Formula; Space group; Method; Result
monoclinic SnY4PSe2; P2/m; r²SCAN+rVV10; "interband imaginary permittivity ε″ at 3 eV 8.6; interband imaginary permittivity ε″ at 5 eV 7.2"
MnZn2; P6/mmm; r²SCAN; "interband imaginary permittivity ε″ at 0.5 eV 38; interband imaginary permittivity ε″ at 0.75 eV 44; interband imaginary permittivity ε″ at 1 eV 47; interband imaginary permittivity ε″ at 1.25 eV 36; interband imaginary permittivity ε″ at 1.5 eV 26; interband imaginary permittivity ε″ at 2 eV 21"
tetragonal Pd9Sc2Sb; P4/mmm; r²SCAN; "interband imaginary permittivity ε″ at 3 eV 15; interband imaginary permittivity ε″ at 5 eV 7.7"
tetragonal AuIr4Y5; P4/mmm; r²SCAN; "interband imaginary permittivity ε″ at 3 eV 8.0; interband imaginary permittivity ε″ at 5 eV 12"
cubic Ni2TiMg3; Fd-3m; r²SCAN; "interband imaginary permittivity ε″ at 0.5 eV 50; interband imaginary permittivity ε″ at 0.75 eV 36; interband imaginary permittivity ε″ at 1 eV 28; interband imaginary permittivity ε″ at 1.25 eV 36; interband imaginary permittivity ε″ at 1.5 eV 31; interband imaginary permittivity ε″ at 2 eV 28"
orthorhombic ordered W0.5Mo0.5; Imma; r²SCAN; "interband imaginary permittivity ε″ at 0.5 eV 29; interband imaginary permittivity ε″ at 0.75 eV 27; interband imaginary permittivity ε″ at 1 eV 21; interband imaginary permittivity ε″ at 1.25 eV 19; interband imaginary permittivity ε″ at 1.5 eV 20; interband imaginary permittivity ε″ at 2 eV 28"
monoclinic ZnPdRhLa2; P2_1/m; r²SCAN; "interband imaginary permittivity ε″ at 0.5 eV 75; interband imaginary permittivity ε″ at 0.75 eV 50; interband imaginary permittivity ε″ at 1 eV 35; interband imaginary permittivity ε″ at 1.25 eV 25; interband imaginary permittivity ε″ at 1.5 eV 21; interband imaginary permittivity ε″ at 2 eV 17"
monoclinic Pt2Rh2W; C2/m; r²SCAN; "interband imaginary permittivity ε″ at 0.5 eV 134; interband imaginary permittivity ε″ at 0.75 eV 84; interband imaginary permittivity ε″ at 1 eV 55; interband imaginary permittivity ε″ at 1.25 eV 41; interband imaginary permittivity ε″ at 1.5 eV 39; interband imaginary permittivity ε″ at 2 eV 43"
orthorhombic SnZn3Ba2; Fmmm; r²SCAN; "interband imaginary permittivity ε″ at 0.5 eV 63; interband imaginary permittivity ε″ at 0.75 eV 46; interband imaginary permittivity ε″ at 1 eV 29; interband imaginary permittivity ε″ at 1.25 eV 23; interband imaginary permittivity ε″ at 1.5 eV 17; interband imaginary permittivity ε″ at 2 eV 8.5"
cubic Laves phase Ni2Zr; -; r²SCAN; "interband imaginary permittivity ε″ at 3 eV 20; interband imaginary permittivity ε″ at 5 eV 7.2"
orthorhombic Ag2Mg10La; Fmmm; r²SCAN; "interband imaginary permittivity ε″ at 0.5 eV 124; interband imaginary permittivity ε″ at 0.75 eV 68; interband imaginary permittivity ε″ at 1 eV 45; interband imaginary permittivity ε″ at 1.25 eV 35; interband imaginary permittivity ε″ at 1.5 eV 32; interband imaginary permittivity ε″ at 2 eV 16"
orthorhombic Ga5AgSc6; Cmmm; r²SCAN; "interband imaginary permittivity ε″ at 3 eV 14; interband imaginary permittivity ε″ at 5 eV 8.9"
Mg2IrGa3; R-3m; r²SCAN; "interband imaginary permittivity ε″ at 3 eV 15; interband imaginary permittivity ε″ at 5 eV 9.7"
cubic Mg23La6Ge; Fm-3m; r²SCAN; "interband imaginary permittivity ε″ at 0.5 eV 79; interband imaginary permittivity ε″ at 0.75 eV 78; interband imaginary permittivity ε″ at 1 eV 47; interband imaginary permittivity ε″ at 1.25 eV 35; interband imaginary permittivity ε″ at 1.5 eV 31; interband imaginary permittivity ε″ at 2 eV 20"
CaRu2Si2; Fddd; r²SCAN; "interband imaginary permittivity ε″ at 0.5 eV 32; interband imaginary permittivity ε″ at 0.75 eV 14; interband imaginary permittivity ε″ at 1 eV 26; interband imaginary permittivity ε″ at 1.25 eV 22; interband imaginary permittivity ε″ at 1.5 eV 19; interband imaginary permittivity ε″ at 2 eV 13"
orthorhombic Rh2YLa; Amm2; r²SCAN; "interband imaginary permittivity ε″ at 3 eV 16; interband imaginary permittivity ε″ at 5 eV 7.6"
tetragonal Bi4AuPd3Sr2; P-4m2; r²SCAN+rVV10; "interband imaginary permittivity ε″ at 0.5 eV 64; interband imaginary permittivity ε″ at 0.75 eV 49; interband imaginary permittivity ε″ at 1 eV 30; interband imaginary permittivity ε″ at 1.25 eV 27; interband imaginary permittivity ε″ at 1.5 eV 15; interband imaginary permittivity ε″ at 2 eV 9.8"
monoclinic Pd2Mg2Si3; C2/m; r²SCAN; "interband imaginary permittivity ε″ at 3 eV 15; interband imaginary permittivity ε″ at 5 eV 6.9"
tetragonal PdRu2Ti3; P4/mmm; r²SCAN; "interband imaginary permittivity ε″ at 3 eV 27; interband imaginary permittivity ε″ at 5 eV 12"
rhombohedral TiNaSe2; R-3m; r²SCAN; "interband imaginary permittivity ε″ at 3 eV 5.8; interband imaginary permittivity ε″ at 5 eV 7.8"
orthorhombic SnNi3; Pmmn; r²SCAN; "interband imaginary permittivity ε″ at 0.5 eV 70; interband imaginary permittivity ε″ at 0.75 eV 43; interband imaginary permittivity ε″ at 1 eV 33; interband imaginary permittivity ε″ at 1.25 eV 29; interband imaginary permittivity ε″ at 1.5 eV 24; interband imaginary permittivity ε″ at 2 eV 15"
cubic BiAu4Y; F-43m; r²SCAN; "interband imaginary permittivity ε″ at 0.5 eV 67; interband imaginary permittivity ε″ at 0.75 eV 57; interband imaginary permittivity ε″ at 1 eV 35; interband imaginary permittivity ε″ at 1.25 eV 39; interband imaginary permittivity ε″ at 1.5 eV 41; interband imaginary permittivity ε″ at 2 eV 33"
Ta2WRh9; P4/mmm; r²SCAN; "interband imaginary permittivity ε″ at 0.5 eV 17; interband imaginary permittivity ε″ at 0.75 eV 25; interband imaginary permittivity ε″ at 1 eV 46; interband imaginary permittivity ε″ at 1.25 eV 37; interband imaginary permittivity ε″ at 1.5 eV 38; interband imaginary permittivity ε″ at 2 eV 44"
tetragonal ordered YRh2Sn0.5Ge1.5; P-4m2; r²SCAN; "interband imaginary permittivity ε″ at 0.5 eV 45; interband imaginary permittivity ε″ at 0.75 eV 45; interband imaginary permittivity ε″ at 1 eV 44; interband imaginary permittivity ε″ at 1.25 eV 27; interband imaginary permittivity ε″ at 1.5 eV 19; interband imaginary permittivity ε″ at 2 eV 16"